First-principles data

r²SCAN shifted to the HSE06 gap predicts that GeP₇ (P2₁/c) has a real part of the refractive index at 589 nm with the electric field 13° off the a axis of 3.94, a RI at 589 nm (19° from the c axis) of 4.13 and a refractive index at 589 nm for light polarized along b of 4.24. r²SCAN+U+rVV10 shifted to the HSE06 gap predicts that Tl3MoCl7 (Cm) has a refractive index at 589 nm for light polarized along b of 1.69, a real part of the refractive index at 589 nm with the electric field 24° off the a axis of 2.03 and a RI at 589 nm (58° from the c axis) of 2.30. r²SCAN+rVV10 shifted to the HSE06 gap gives C₂₀H₃₄N₂NiO₁₀ (P-1) a n (λ = 589 nm, E at 29° to b) of 1.58, a RI at 589 nm (36° from the c axis) of 1.70 and a real part of the refractive index at 589 nm with the electric field 55° off the a axis of 1.74. r²SCAN shifted to the HSE06 gap predicts that F₂Se₃SnSr₂ (Pnma) has an a-axis refractive index at 589 nm of 2.42, a refractive index at 589 nm for light polarized along b of 2.52 and a real part of the refractive index for E ∥ c at 589 nm of 2.34. r²SCAN+rVV10 shifted to the HSE06 gap predicts that Bi₂Ca₂Sr (P-3m1) has a refractive index perpendicular to the c axis at 589 nm of 4.20 and a real part of the refractive index for E ∥ c at 589 nm of 4.36. r²SCAN shifted to the HSE06 gap predicts that BK₃O₁₃Sb₄ (P-1) has an index of refraction at 589 nm for light polarized almost perpendicular to the ac-plane of 1.75, a real part of the refractive index at 589 nm with the electric field 8° off the a axis of 1.76 and a refractive index at 589 nm for light polarized nearly perpendicular to the ab plane of 1.77. r²SCAN+U shifted to the HSE06 gap gives O₅PVZn (C2/c) a RI (589 nm, ⊥ bc plane) of 1.77, a refractive index at 589 nm for light polarized along b of 1.83 and a real part of the refractive index for E ∥ c at 589 nm of 1.96. r²SCAN+rVV10 shifted to the HSE06 gap gives C19H12O2S (P-1) a n (λ = 589 nm, E at 22° to b) of 1.60, a real part of the refractive index at 589 nm with the electric field 23° off the a axis of 2.19 and a RI at 589 nm (26° from the c axis) of 3.56.